Calculated properties

| Compound | Symmetry | expt. | Functional | a [Å] | Unit-cell parameter b [Å] | c [Å] | Density [g cm⁻³] | Mean distance to the closest neighbouring atom [Å] | Conventional unit cell angle β [deg] |
|---|---|---|---|---|---|---|---|---|---|
| Al2Te3 | Cc | Al2Te3 (defect wurtzite): density 4.5 g/cm³ | HSE06 hybrid DFT | 7.305 | 12.86 | 7.265 | 4.484 | 2.594 | 108.5 |